Computed values

[r2SCAN] RuNbO4 in #109: elastic tensor component C11 = 561 GPa, elastic tensor component C12 = 38.9 GPa, elastic tensor component C13 = 180 GPa, elastic tensor component C33 = 337 GPa, elastic tensor component C44 = 99.9 GPa, elastic tensor component C66 = 37.9 GPa
[r2SCAN+U] AcNiRuO6 in #149: elastic tensor component C11 = 242 GPa, elastic tensor component C12 = 125 GPa, elastic tensor component C13 = 106 GPa, elastic tensor component C33 = 198 GPa, elastic tensor component C44 = 55.5 GPa, elastic tensor component C15 = 25.9 GPa
[r2SCAN] Ca2Cu2Ga in Immm: elastic tensor component C44 = 28.2 GPa, elastic tensor component C55 = 18.1 GPa, elastic tensor component C66 = 51.1 GPa
[r2SCAN+rVV10] In2Sn3Bi2 in #58 (remark: elastically unstable): elastic tensor component C11 = 61.8 GPa, elastic tensor component C12 = 35.5 GPa, elastic tensor component C13 = 31.2 GPa, elastic tensor component C22 = 59.7 GPa, elastic tensor component C23 = 39.5 GPa, elastic tensor component C33 = 70.8 GPa